First-principles data

r2SCAN+rVV10 predicts that melt-quenched amorphous Si0.4H0.36N0.19O0.05 (2.348 g/cc) (remark: a learned potential made the glass) has a Young's modulus of elasticity of 103 GPa, an average bond length d_avg of 1.922 angstrom, an energy of formation of -0.468 eV/atom and a P of 5.6 GPa. r2SCAN+rVV10 predicts that amorphous Sb40Se60 (remark: a learned potential made the glass) has a density of 5.209 g/cm3, a Young's modulus of elasticity of 18.2 GPa, an average atomic coordination of 2.54 and an energy of formation of -0.195 eV/atom. r2SCAN+rVV10 gives amorphous Sn59Al22W19 oxide (remark: a learned potential made the glass) a density of 6.030 g/cm3, a Young's modulus of elasticity of 107 GPa, an average coordination number of the cations of 5.47, an average bond length d_avg of 1.976 angstrom and an energy of formation of -2.10 eV/atom. r2SCAN+rVV10 gives melt-quenched amorphous Ge0.41Te0.31As0.2Sb0.08 (remark: a learned potential made the glass) a density of 5.421 g/cm3, a Young's modulus of elasticity of 34.9 GPa, an average atomic coordination of 3.15, an average bond length d_avg of 2.614 angstrom and an energy of formation of 0.0917 eV/atom. r2SCAN+rVV10 predicts that melt-quenched amorphous lanthanum aluminum oxynitride (La0.61Al0.39O1.39N0.073) (remark: a learned potential made the glass) has a density of 5.326 g/cm3, a Young's modulus of elasticity of 89.5 GPa, an average coordination number of the cations of 5.66, an average bond length d_avg of 2.288 angstrom and an energy of formation of -3.43 eV/atom. r2SCAN with HSE06's shift gives amorphous Hf52Y33Sc15 oxide (remark: a learned potential made the glass) a theoretical E_Tauc of 5.48 eV and a refractive index (633 nm) of 2.059. r2SCAN with HSE06's shift predicts that melt-quenched amorphous Se0.52Sb0.48 (remark: a learned potential made the glass; this method failed a lab check: Tauc gap, between like materials) has a theoretical E_Tauc of 0.997 eV. r2SCAN+D3 gives melt-quenched amorphous As0.42Te0.4Ge0.18 (remark: a learned potential made the glass) a ΔE_f of 0.0963 eV/atom.